DFT results

r2SCAN+rVV10 predicts that O2 on a suspended single layer of MoS2 (adsorbed without dissociation, 0.72/nm²) (remark: not checked against measurements) has an Ead (negative values indicate attraction to the surface) of -0.11 eV.
rev-vdW-DF2//r2SCAN+rVV10 gives pyridine adsorbed on bare AlN(10-10) (adsorbed without dissociation, 1.08/nm²) (remark: not checked against measurements) an Ead (negative values indicate attraction to the surface) of -1.82 eV.
RPA+rSE@PBEsol//r2SCAN+rVV10 gives HfCl4 adsorbed on Si(111), with one F on each top Si atom (coverage 0.87 per nm², intact) (remark: not checked against measurements; an idealized termination; at best metastable, as a reacted form is lower in r2SCAN+rVV10) an Ead (negative values indicate attraction to the surface) of -0.35 eV.
ωB97M-V//r2SCAN+rVV10 gives PH3 on GaN(0001) with 75% of top Ga sites capped by NH2 and 25% by NH3 (adsorbed without dissociation, 0.95/nm²) (remark: not checked against measurements; the slab has an unscreened polarization field) an Ead (negative values indicate attraction to the surface) of -0.24 eV.
HSE06-D3//r2SCAN+rVV10 predicts that acetic acid adsorbed on α-cristobalite SiO2(101) with 4.9 F per nm² (coverage 0.61 per nm², intact) (remark: not checked against measurements) has an Ead (negative values indicate attraction to the surface) of -0.50 eV.
rev-vdW-DF2 gives Cu(dmap)2 adsorbed on Al-terminated θ-CuAl2(001) precovered with 21.9 Cu per nm² (1.83 nm² cell, dmap: 1-dimethylamino-2-propoxide) (remark: this method missed its lab check on clean surfaces; the surface itself rearranges; a bond is so stretched that an adsorbate may be little more than its pieces; the layer has a lower arrangement that the search missed; the layer is metastable) an adsorption energy, with more negative values meaning stronger binding of -4.19 eV.
r2SCAN+rVV10//rev-vdW-DF2 predicts that dmbd adsorbed on Al-terminated RuAl(100) (dmbd: 2,3-dimethylbutadiene) (remark: the same calculation in rev-vdW-DF2 missed its lab check) has an adsorption energy, with more negative values meaning stronger binding of -1.93 eV and an E_form using CH4 gas and H2 gas as references of 4.58 eV.
RPA+rSE@PBEsol//r2SCAN+rVV10 gives SiH4 adsorbed on bare MgO(100) (coverage 0.71 per nm², intact) (remark: not checked against measurements; probably bound too strongly, as single excitations are large) an Ead (negative values indicate attraction to the surface) of -0.31 eV.
RPBE-D3//r2SCAN+rVV10 gives AlMe3 adsorbed on bare monoclinic HfO2(-111) (coverage 0.76 per nm², intact) (remark: not checked against measurements; counts from the monomer, though the vapour can be largely dimers) an Ead (negative values indicate attraction to the surface) of -1.87 eV.
r2SCAN+rVV10 gives ZrCp(NMe2)3 adsorbed on bare W(110) (adsorbed without dissociation, 0.88/nm²) (remark: this method missed its lab check) an Ead (negative values indicate attraction to the surface) of -3.86 eV.
rev-vdW-DF2//r2SCAN+rVV10 gives BuNH2 adsorbed on hydroxylated α-Al2O3(0001), with 15.3 bridging OH per nm² (coverage 0.73 per nm², intact) (remark: not checked against measurements) an Ead (negative values indicate attraction to the surface) of -0.70 eV.
rev-vdW-DF2 predicts that CH3 adsorbed on Mo(111) (remark: this method missed its lab check) has an adsorption energy, with more negative values meaning stronger binding of -2.44 eV and an E_form using CH4 gas and H2 gas as references of 0.02 eV.
rev-vdW-DF2//r2SCAN+rVV10 gives NH3 on β-Si3N4(0001) with surface coverages of 6.0 NH2/nm² and 6.0 NH/nm² (adsorbed without dissociation, 0.67/nm²) (remark: not checked against measurements) an Ead (negative values indicate attraction to the surface) of -0.24 eV.
HSE06-D3//r2SCAN+rVV10 gives Ru(EtCp)2 adsorbed on bare Ge(100), with buckled dimers (p(2×2)) (adsorbed without dissociation, 0.78/nm²) (remark: the same calculation in r2SCAN+rVV10 missed its lab check) an Ead (negative values indicate attraction to the surface) of -1.24 eV.
r2SCAN+rVV10 predicts that atomic H/InP(110), clean surface (adsorbate loading of 0.68 per nm²) (remark: this method missed its lab check) has an Ead (negative values indicate attraction to the surface) of -2.08 eV and an E(adsorbate/surface) − E(surface) − ½E(H2) of 0.26 eV.
optB88-vdW//rev-vdW-DF2 predicts that adsorbed Al(N(CH3)2)2I on the Al–Sc-terminated (111) surface of Al3Sc (remark: the same calculation in rev-vdW-DF2 missed its lab check; some starts fell apart, so it may be short-lived) has an adsorption energy, with more negative values meaning stronger binding of -2.30 eV and an E_f [Al(s)/CH4(g)/NH3(g)/HI(g)/H2(g) references] of -0.31 eV.